DFT results

We ran DFT-PBEsol on monolayer GeSe in the SnS structure (at +4% strain along the zigzag axis with the other axis held, in a form with the polar displacement turned along the zigzag axis, on the polar form's lattice) (remark: not checked against measurements) and found that its energy relative to the polar form is -8.55 meV per 4-atom cell.
We ran hybrid DFT (HSE06) on substitutional Mg on the Al site complexed with H in an interstitial position (Mg_Al–H_i) in α-aluminum(III) oxide in R-3c, rhombohedral (charge -1, spin 1/2, about C3 symmetry, nucleus: O with 3 Al at 1.82 to 1.91 Å and 1 Mg at 1.99 Å, 2.1 Å from the atom with the most spin, mean of 3 alike) (remark: this charge is never the stable one) and found that its principal ¹⁷O hyperfine value (smallest in size) is -24.6 MHz, its principal ¹⁷O hyperfine value (middle in size) is -24.7 MHz, its principal ¹⁷O hyperfine value (largest in size) is -49.2 MHz and its core-polarization part of the isotropic ¹⁷O hyperfine coupling is 6.03 MHz.
We ran PBE0-D3(BJ)//ωB97X-D3(BJ) on the gas-phase reaction RuO4 + B(OH)(OSiH3)2 → RuO3(OB(OSiH3)2)(OH) (second reactant: a molecular model of boron's hydroxyl; surface modeled: silica) (remark: not checked against measurements) and found that its activation enthalpy at 298 K (from separated reactants, singlet path) is 118.0 kJ/mol.
We ran rev-vdW-DF2 on SiBr2I2 adsorbed on Si-terminated tetragonal MoSi2(112) (remark: an adsorbate has partly split) and found that its shortest bond from adsorbate Br to surface Si is 2.52 Å, its shortest bond from adsorbate I to surface Si is 2.58 Å, its longest Br-Si bond length within the adsorbate is 2.53 Å and its longest Si-I bond length within the adsorbate is 3.09 Å.